Computed values

## CsRbCa2As2 (space group P4mm)
PET-OMat-S (machine-learned potential) results
B0: 20 GPa

## TlHI2 (space group C2/c)
LDA results
B0: 16 GPa

## ZnHfN2 (space group R-3m)
PET-OMat-S (machine-learned potential) results
B0: 163 GPa

## MgZrCuAg (space group F-43m)
PBEsol results
B0: 107 GPa

## Co4Pd3Pt (space group I4/mmm)
EAM (force field) results
B0: 212 GPa

## LiSrAs (space group P4/nmm)
PET-OMat-S (machine-learned potential) results
B0: 39 GPa

## CuAgZnGeS4 (space group I-4)
PET-MAD-S 1.6 (machine-learned potential) results
B0: 70 GPa

## LaCoGa5 (space group P4/mmm)
r2SCAN results
B0: 85 GPa

## ErCu4Zn (space group F-43m)
PET-OMat-S (machine-learned potential) results
B0: 102 GPa

## HfRh2Cu (space group P4/mmm)
MACE-MPA-0 (machine-learned potential) results
B0: 210 GPa

## Sn7Si9 (space group R3m)
PBEsol results
B0: 61 GPa

## Rb5KSOTe (space group P4mm)
SevenNet-l3i5 (machine-learned potential) results
B0: 12 GPa

## CsK2TlF4 (space group Cm)
PBEsol results
B0: 24 GPa

## Lu2RuNi3 (space group R-3m)
PET-OMat-S (machine-learned potential) results
B0: 140 GPa

## ScZr4Zn (space group Cmmm)
PBEsol results
B0: 87 GPa

## FeAlGe (space group P4/nmm)
PET-OMat-S (machine-learned potential) results
B0: 128 GPa

## Hf2S (space group P6_3/mmc)
PET-OMAD-S (machine-learned potential) results
B0: 124 GPa

## BaPb2Br5Cl (space group Cm)
PBEsol results
B0: 20 GPa

## LaAgTe2 (space group P2_12_12_1)
PBEsol results
B0: 41 GPa

## K2HgBrCl3 (space group Cm)
PBEsol results
B0: 17 GPa

## BaRh2As (space group R-3m)
HSE06 results
B0: 80 GPa

## CoNi7 (space group Cmmm)
EAM (force field) results
B0: 180 GPa

## TiNbMoZn (space group P4mm)
HSE06 results
B0: 160 GPa

## ScGa2AlN4 (space group Cmmm)
PBEsol results
B0: 230 GPa